* WC (P-6m2), He migration by the interstitial mechanism: r²SCAN+rVV10 on rescaled r²SCAN geometries (remark: not checked against measurements) migration barrier for diffusion along [001] (without zero-point energy) 1.22 eV, migration barrier for diffusion along [001] (with zero-point energy from r2SCAN) 1.22 eV